Calculated properties

Compound & Space group & Case & Theory & Remark & Result \\
\hline
Ag$_3$AlZn$_3$ & P6$_3$/m & (0001) surface plane, 8.9 Å film & DFT-PBEsol & doubtful & mean density of states in a window of roughly ±0.2 eV centred on E$_F$ 0.312 states/eV per atom \\
MgGa2Al2 & I4/mmm & - & DFT-PBEsol & - & formation energy per atom -0.04 eV atom⁻¹ \\
GePtSiZr$_2$ & C2/m & - & DFT-PBEsol & - & mean density of states in a window of roughly ±0.4 eV centred on E$_F$ 0.468 states/eV per atom; polycrystalline shear modulus in the Voigt-Reuss-Hill approximation 77.59 GPa; E$_{Hill}$ 201.8 GPa; highest Γ-point phonon frequency of the simulation cell 439.5 cm^-1; isotropic Poisson ratio (VRH) 0.300; longitudinal sound speed in the polycrystalline material 5.413 km s⁻¹ \\
Ti2WAl & Fm-3m & neutral W vacancy, 32-atom cell & DFT-r2SCAN & - & mean radial displacement of the defect's first coordination shell (positive outward) -0.060 angstrom; displacement d$_{max}$ of the most displaced host atom 0.082 angstrom \\
BiO$_4$Pd$_2$ & P$\bar{1}$ & lead incorporated on the palladium sublattice (Pb$_\text{Pd}$) (site 3 of 4), 1 in 8 & TM & - & mean density of states in a window of roughly ±0.4 eV centred on E$_F$ 0.180 states/eV per atom \\
CuPd$_2$Zr & - & (100)-oriented slab, about 8 Å thick ({110} on the underlying tetragonal axes), with Ni for the outermost Cu & DFT-PBEsol & doubtful & mean density of states in a window of roughly ±0.2 eV centred on E$_F$ 0.889 states/eV per atom \\
Al$_2$CoCu$_3$Ti$_2$ & Pm & mercury incorporated on the aluminum sublattice (Hg$_\text{Al}$) (5-fold site), 1 in 8 & PET-MAD-S 1.6 (machine-learned potential) & - & substitution energy E$_{sub}$ 1.30 eV \\
BaCaZn & P4/nmm & (101) surface plane, 11.1 Å film & DFT-r2SCAN & - & calculated VBM–CBM gap 0.00 eV \\
HfMnPd$_{14}$ & P4/mmm & neutral palladium vacancy (V$_\text{Pd}$) (site 2 of 5), 32-atom cell, from the pure elements & DFT-PBEsol & - & formation enthalpy 1.31 eV \\
As$_5$Ga$_5$InP & Cm & - & PBE0@PBE & - & calculated VBM–CBM gap 1.76 eV \\
La3PtCu & C2/m & - & DFT-r2SCAN & - & mean density of states in a window of roughly ±0.2 eV centred on E$_F$ 0.918 states/eV per atom \\
Se$_3$Sn$_6$Te$_2$ & C2 & - & PET-OMAD-S (machine-learned potential) & - & bulk modulus B$_0$ 39 GPa \\
Ba$_2$Nb$_5$O$_9$ & P4/mmm & chlorine incorporated on the oxygen sublattice (Cl$_\text{O}$) (site 1 of 4), 1 in 18 & DFT-r2SCAN & - & cell parameter a 4.272 angstrom; c-axis length 12.11 angstrom; mean dopant–neighbour distance over the 4 closest atoms 2.318 angstrom; volume change per atom 3.276 % \\
La4SeS3O4 & Cm & - & DFT-r2SCAN & doubtful & directionally averaged hole effective mass (harmonic mean) 0.811 m0 \\
Hf$_5$MoRu$_4$ & P4/mmm & - & PET-OMat-S (machine-learned potential) & - & bulk modulus B$_0$ 186 GPa \\
CuMn$_2$Sn$_2$ & P2/c & bismuth incorporated on the tin sublattice (Bi$_\text{Sn}$) (6-fold site), 1 in 12 & DFT-HSE06 & - & mean density of states in a window of roughly ±0.4 eV centred on E$_F$ 0.316 states/eV per atom; spin polarization near E$_F$ -10.39 %; total magnetization of the cell 45.03 μ_B; maximum local spin moment 4.041 μ_B \\
AsCu$_2$S$_4$Zn & I$\bar{4}$2m & chlorine incorporated on the sulfur sublattice (Cl$_\text{S}$), 1 in 16 & r2SCAN+SOC & - & mean density of states in a window of roughly ±0.4 eV centred on E$_F$ 0.273 states/eV per atom \\
Au$_4$Pd$_2$Ti & C2/m & (100) surface plane, 13.5 Å film & DFT-r2SCAN & - & mean nearest-neighbour distance 2.760 angstrom; film thickness measured between the outermost atomic centers 12.72 angstrom; shortest interatomic distance 2.700 angstrom \\
Nb$_2$Te$_3$ & C2/m & (100) surface plane, 18.6 Å film & DFT-HSE06 & - & electron work function 4.75 eV \\
InSe$_4$Y$_5$ & I4/m & neutral indium on the yttrium site (In$_\text{Y}$) (next to 2 In and 4 Se), 30-atom cell & DFT (LDA) & - & mean density of states in a window of roughly ±0.4 eV centred on E$_F$ 0.381 states/eV per atom \\
2H-barium nickelate & P6$_3$/mmc & tungsten incorporated on the nickel sublattice (W$_\text{Ni}$), 1 in 6 & DFT-r2SCAN & - & substitution energy E$_{sub}$ -4.82 eV \\
Ga2AlPAs2 & C2 & neutral Ga interstitial, 48-atom cell, from the pure elements & PBEsol+D3(BJ) & doubtful: it includes the strain energy of another functional's geometry & formation enthalpy 2.44 eV \\
Cd2ZnSeTe2 & Cmc21 & (100) surface, 13.2 Å film & DFT (LDA) & doubtful: it includes the strain energy of another functional's geometry & surface energy 0.34 J/m^2 \\
Hf$_2$Se$_4$Te$_2$Ti & C2/m & free-standing 2D crystal, 1 layer & rVV10 & - & formation energy per atom -0.92 eV atom⁻¹ \\
AlCuMnPt & F$\bar{4}$3m & (110) surface plane, 8.5 Å film & DFT-r2SCAN & - & electron work function 4.55 eV \\
Cd3Hg2Se2Te3 & Cm & neutral Se vacancy (next to 1 Cd and 3 Hg), 30-atom cell, from the pure elements & MS-B86bl & doubtful: it includes the strain energy of another functional's geometry & formation enthalpy 1.11 eV \\
LiRbSe & P4/nmm & (100) surface plane, 20.5 Å film & DFT (LDA) & doubtful: it includes the strain energy of another functional's geometry & surface energy 0.45 J/m^2 \\
S$_2$SeTe$_2$Zn$_5$ & R3m & neutral tellurium vacancy (V$_\text{Te}$) (site 2 of 2), 40-atom cell & DFT-PBEsol & - & calculated widest band gap in the vicinity of the Fermi level 0.528 eV; calculated energy gap between occupied and unoccupied states 0.528 eV \\
C$_6$Ca & P6$_3$/mmc & neutral interstitial calcium (Ca$_\text{i}$), 42-atom cell, Ca-rich & optB88-vdW & doubtful: it includes the strain energy of another functional's geometry & formation enthalpy 0.37 eV \\
Ta6PdPt & Pm-3 & - & vdW-DF-cx & - & excess enthalpy over a mechanical mixture of Pm$\bar{3}$n Ta$_3$Pt and Pm$\bar{3}$n Ta$_3$Pd -2.867 meV atom⁻¹ \\
C$_2$Nb$_3$ & R$\bar{3}$c & neutral niobium vacancy (V$_\text{Nb}$), 40-atom cell & DFT-r2SCAN & - & mean density of states in a window of roughly ±0.4 eV centred on E$_F$ 0.399 states/eV per atom \\
ordered Si$_{0.5}$Ge$_{0.5}$S & Cm & - & r2SCAN+D3(BJ) & - & mass per unit volume 2.982 g/cm^3; mean nearest-neighbour distance 2.193 angstrom; avg. distance from Si to its 4 NNs 2.286 angstrom; avg. distance from Ge to its 4 NNs 2.319 angstrom \\